DFT results

compound  space group  functional  result
SrP2  P21/m  DFT (r2SCAN)  Sr 4d projected DOS at the Fermi level (states/eV per Sr atom) 0.10; P 3p projected DOS at the Fermi level (states/eV per P atom) 0.20
Ba2Zn6Ga3  P-62m  DFT (r2SCAN)  Ba 5d projected DOS at the Fermi level (states/eV per Ba atom) 0.55; Zn 3d projected DOS at the Fermi level (states/eV per Zn atom) 0.012; Ga 4s projected DOS at the Fermi level (states/eV per Ga atom) 0.023; Ga 4p projected DOS at the Fermi level (states/eV per Ga atom) 0.77
RhPt2Zn  Cmmm  DFT (r2SCAN)  Rh 4d projected DOS at the Fermi level (states/eV per Rh atom) 1.25; Pt 5d projected DOS at the Fermi level (states/eV per Pt atom) 0.61; Zn 3d projected DOS at the Fermi level (states/eV per Zn atom) 0.011
V2CrRu  P4/mmm  DFT (r2SCAN)  V 3d projected DOS at the Fermi level (states/eV per V atom) 0.67; Cr 3d projected DOS at the Fermi level (states/eV per Cr atom) 0.23; Ru 4d projected DOS at the Fermi level (states/eV per Ru atom) 0.25
Mg4Pd2Sn5  P2/m  DFT (r2SCAN)  Pd 4d projected DOS at the Fermi level (states/eV per Pd atom) 0.13; Sn 5s projected DOS at the Fermi level (states/eV per Sn atom) 0.093; Sn 5p projected DOS at the Fermi level (states/eV per Sn atom) 0.47
Ag5Ga3  P-4m2  DFT (r2SCAN)  Ag 4d projected DOS at the Fermi level (states/eV per Ag atom) 0.055; Ga 4s projected DOS at the Fermi level (states/eV per Ga atom) 0.12; Ga 4p projected DOS at the Fermi level (states/eV per Ga atom) 0.39
V3AlH3  Pm-3n  DFT (r2SCAN)  V 3d projected DOS at the Fermi level (states/eV per V atom) 0.71; Al 3p projected DOS at the Fermi level (states/eV per Al atom) 0.086; H 1s projected DOS at the Fermi level (states/eV per H atom) 0.006
Ce2Co3Ge5  Ibam  DFT (r2SCAN)  Ce 5d projected DOS at the Fermi level (states/eV per Ce atom) 0.23; Ce 4f projected DOS at the Fermi level (states/eV per Ce atom) 2.07; Co 3d projected DOS at the Fermi level (states/eV per Co atom) 0.39; Ge 4s projected DOS at the Fermi level (states/eV per Ge atom) 0.014; Ge 4p projected DOS at the Fermi level (states/eV per Ge atom) 0.13